## cubic Pb₄Te₃S (space group Pm3̄m, no. 221)
DFT-PBE results
remark: doubtful: the cell and its end members may not have kept one structure
energy relative to the composition-weighted average of PbS and PbTe in their Fm3̄m forms: 57.69 meV atom⁻¹